{"compound": "quartz (SiO2)", "space_group": "P3_221", "system": "(0001) slab, 9.1 Å slab", "method": "PBEsol", "electron affinity χ [eV]": 4.66, "experimental value": "SiO2 (amorphous): electron affinity = 0.9 eV (300 K, approximate)"}
{"compound": "Ir1 Ni1 Si2", "space_group": "Pmn2_1", "system": "(100) slab, 5.2 Å slab", "method": "PBE", "surface energy γ [J/m²]": 1.91}
{"compound": "As1 Ga1", "system": "neutral hydrogen interstitial defect, 32-atom simulation cell", "method": "HSE06", "remark": "doubtful: the k-mesh, or the interpolation on it, may be too coarse", "cell spin magnetic moment [μ_B]": 0.247, "highest spin magnetic moment among all atomic sites [μ_B]": 0.061}
{"compound": "Hf1 S2 Se2 Zr1", "space_group": "P-3m1", "system": "tellurium dopant on a sulfur site, 1-in-8 replacement", "method": "r2SCAN", "calculated largest Eg near the Fermi energy [eV]": 0.426, "calculated E_gap (HOMO-LUMO) [eV]": 0.426}